r2SCAN gives rock-salt CaSe (Fm-3m) a Γ-point frequency of the computational cell's topmost phonon branch of 196.0 cm-1.
r2SCAN predicts that InGaV2O8 (C2/m) has a Γ-point frequency of the computational cell's topmost phonon branch of 953.6 cm-1 and an energy of mixing ΔE_mix (reference states: InVO₄ and GaVO₄, both in space group Cmcm) of -0.901 meV atom⁻¹.
r2SCAN predicts that BeMg₃SeS₃ (Cm, no. 8) has a Γ-point frequency of the computational cell's topmost phonon branch of 478.8 cm-1.
PET-MAD-S 1.6 (machine-learned potential) predicts that Mg3Cd2 (C2/m) has a Γ-point frequency of the computational cell's topmost phonon branch of 289.6 cm-1.
PBEsol predicts that thoreaulite (SnTa₂O₆) has a Γ-point frequency of the computational cell's topmost phonon branch of 902.8 cm-1.
r2SCAN gives Ta₄Nb₄Ni₃Pd (I4mm, no. 107) (remark: doubtful: the k-mesh, or the interpolation on it, may be too coarse) a Γ-point frequency of the computational cell's topmost phonon branch of 245.2 cm-1.
r2SCAN gives LiAg3Ge2O6 (P21) a Γ-point frequency of the computational cell's topmost phonon branch of 815.6 cm-1.
HSE06 predicts that Na2In2Se3Te (C2) has a Γ-point frequency of the computational cell's topmost phonon branch of 210.0 cm-1.